Calculated properties

Formula  System  Method  Remark  Thermochemical onset at 0 K [eV]
the gas-phase ion-pair formation e⁻ + Cu(acac)(PH3) → Cu(PH3)⁺ + acac⁻ + e⁻  acac: acetylacetonato  B2GP-PLYP-D3(BJ)//ωB97X-D3(BJ)  not checked against measurements  7.51